Within r²SCAN, Ti solute at a Σ17 [001](410) symmetric tilt GB in fcc Cu (solute concentration at the boundary of 1 atom/0.79 nm²) (remark: this method missed its lab check) is found to have a segregation energy from a substitutional site in bulk Cu (negative if bound) (most stable site) of -0.84 eV.